elementary step BBB* → B2* + B* on the Ru/Si-terminated (110) surface of RuSi in the CsCl structure type by rev-vdW-DF2 (remark: the saddle has no imaginary mode on a rigid slab; the surface itself rearranges) → B–B distance at the transition state (breaking bond) 2.36 angstrom, q$_{Bader}$(ads) at the TS -1.54 e, ZPE correction to E$_{a}$,fwd -0.05 eV
the reaction BBB* → B2* + B* on Co/Si-terminated CoSi(100) by rev-vdW-DF2 (remark: the saddle has no imaginary mode on a rigid slab; the surface itself rearranges) → B–B distance at the transition state (breaking bond) 3.13 angstrom, q$_{Bader}$(ads) at the TS -1.78 e, ZPE correction to E$_{a}$,fwd -0.03 eV
reaction B2* → 2 B* on Si-terminated C54-TiSi2(111) by rev-vdW-DF2 (remark: the saddle has no imaginary mode on a rigid slab; the surface itself rearranges; the barrier may be too low, as DFT didn't follow the whole path) → B–B distance at the transition state (breaking bond) 2.61 angstrom, q$_{Bader}$(ads) at the TS -3.17 e, ZPE correction to E$_{a}$,fwd -0.04 eV
the reaction cyclo[BBB]* → BBB* on Mo(321) by rev-vdW-DF2 → B–B distance at the transition state (breaking bond) 2.11 angstrom, magnitude of the imaginary frequency at the transition state in the rigid-slab approximation 186 cm-1, q$_{Bader}$(ads) at the TS -1.51 e, ZPE correction to E$_{a}$,fwd -0.04 eV
the reaction BBB* → B2* + B* on Si-terminated CoSi2(111) by rev-vdW-DF2 (remark: the saddle has no imaginary mode on a rigid slab; the surface itself rearranges; a lower path, on which other bonds change too, may exist) → B–B distance at the transition state (breaking bond) 2.20 angstrom, q$_{Bader}$(ads) at the TS -2.42 e, ZPE correction to E$_{a}$,fwd 0.00 eV
dissociation of adsorbed B2 into 2 B adatoms on the Al-terminated Al$_{3}$Ti(110) surface by rev-vdW-DF2 (remark: the saddle has no imaginary mode on a rigid slab; a lower path, on which other bonds change too, may exist) → B–B distance at the transition state (breaking bond) 2.96 angstrom, q$_{Bader}$(ads) at the TS -4.03 e, ZPE correction to E$_{a}$,fwd -0.07 eV
reaction B2* → 2 B* on Al-terminated γ-TiAl(110) by rev-vdW-DF2 (remark: the saddle has no imaginary mode on a rigid slab; the barrier may be too low, as DFT didn't follow the whole path) → B–B distance at the transition state (breaking bond) 3.53 angstrom, q$_{Bader}$(ads) at the TS -3.90 e, ZPE correction to E$_{a}$,fwd -0.04 eV